DFT results

F₅OVZn [I4mm]; r2SCAN+rVV10; magnetic moment per atom: 0.00 μB/atom
Ni2Pt3Au2 [I4/mmm], (001) surface; r²SCAN; surface energy σ: 1.04 J/m^2